Computed values

amorphous form of InGaZnO4, H atom (neighbours Ga at 1.63 Å (which has 3 O), Zn at 1.77 Å (3 O); nearest O at 2.70 and 2.71 Å) at an O vacancy holding one H (charge 0; as H on metal; the missing O was bonded to 2 Ga and 1 Zn; nearest metals Zn at 1.8 Å, Ga at 1.9 Å, Ga at 1.9 Å, Zn at 3.2 Å and In at 3.3 Å) by DFT-r2SCAN (remark: not checked against measurements; a learned potential made the glass; it may ionize in a larger cell; this form is never the stable one in HSE06) → isotropic ¹H hyperfine coupling 100 MHz, principal ¹H hyperfine value (smallest in size) 96.0 MHz, principal ¹H hyperfine value (middle in size) 99.0 MHz, principal ¹H hyperfine value (largest in size) 105 MHz